amorphous SiO<sub>2</sub> surface at a coverage of 4.1 OH per nm², Cl atom (bonded to In; accepting an H bond from O) of intact adsorbed InCl3, areal coverage of 0.69 per square nanometer by HSE06 ΔSCF on r²SCAN+rVV10 geometries (remark: its lab check passed, but had no case like this; one small patch, and a learned potential made the glass; the surface is metastable, as it has a lower form) → Cl 2p3/2 binding energy (referenced to the vacuum level of the adsorbate-free surface, calibrated to one measured line) 204.97 eV